Compound; Symmetry; System; Theory; Remark; Result
pseudomorphic iridium on a bare TiC (100) surface; -; 2 monolayers; r2SCAN+rVV10; -; "work function, φ 5.87 eV; shortest distance between the first layer and substrate C atoms 1.99 Å; mean Bader charge per first-layer atom -0.05 e; layer-resolved Hirshfeld spin moment per atom of the top layer, absolute value 0.00 μ_B; d-band center of the topmost atomic layer (E_F = 0) -1.96 eV"
cubic RhAl; Pm-3m, No. 221; free-standing 1.33 nm diameter [111] nanowire, 54 atoms per unit cell, composition Al27Rh27; r2SCAN; this method missed its lab check on elements' work functions; electron work function 4.64 eV
tetragonal MoSi2(112) slab with Si termination and a CH3 adsorbate layer; -; periodic surface cell of 1.24 square nanometres; rev-vdW-DF2; the surface itself rearranges; "work function for an areal density of 6.5 adsorbates per nm² 4.03 eV; average QTAIM (Bader) charge per adsorbate at 6.5 nm⁻² -0.66 e; work function for an areal density of 8.1 adsorbates per nm² 3.82 eV; average QTAIM (Bader) charge per adsorbate at 8.1 nm⁻² -0.66 e; work function for an areal density of 9.7 adsorbates per nm² 4.06 eV; average QTAIM (Bader) charge per adsorbate at 9.7 nm⁻² -0.65 e"
hexagonal Ru; P63/mmc, No. 194; free-standing 0.7 nm thick (10-10) film, atomic layers: 6, termination: Ru on both faces, cut 0.78 Å above the adjacent layer, top-face adsorbate: ordered Cl, 8.7 at./nm²; r2SCAN; "this method missed its lab check on elements' work functions; magnetic here, unlike the bulk, perhaps spuriously"; mean work function φ (upper and lower surfaces) 5.02 eV
an adlayer of CH3O on Si-terminated C54-TiSi2(111); -; 1.36 nm² cell; rev-vdW-DF2; "the surface itself rearranges; may be far too high, as forms that rebuild the surface were set aside"; "work function for an areal density of 11.7 adsorbates per nm² 2.70 eV; average QTAIM (Bader) charge per adsorbate at 11.7 nm⁻² -0.83 e"
clean TiN(100) surface; -; in-plane supercell area: 0.71 nm2; r2SCAN+rVV10; -; E_vac − E_F 2.80 eV
Al(CH3) overlayer on Mo(321); -; periodic surface cell of 1.11 square nanometres; rev-vdW-DF2; -; "work function for an areal density of 5.4 adsorbates per nm² 4.31 eV; average QTAIM (Bader) charge per adsorbate at 5.4 nm⁻² 0.31 e; work function for an areal density of 8.1 adsorbates per nm² 4.22 eV; average QTAIM (Bader) charge per adsorbate at 8.1 nm⁻² 0.28 e; work function for an areal density of 9.0 adsorbates per nm² 4.22 eV; average QTAIM (Bader) charge per adsorbate at 9.0 nm⁻² 0.30 e"
O adlayer on the mixed Al/Ni-terminated NiAl(110) surface; -; periodic surface cell of 0.94 square nanometres; rev-vdW-DF2; lies above a mixture of thinner and denser layers in rev-vdW-DF2; "work function for an areal density of 6.4 adsorbates per nm² 5.46 eV; average QTAIM (Bader) charge per adsorbate at 6.4 nm⁻² -1.52 e"